DFT results

With PBEsol, we obtain for the (110) surface of Sc2InAlN4 (P4mm) (6.7 Å film) a valence band maximum below the vacuum level of 3.90 eV.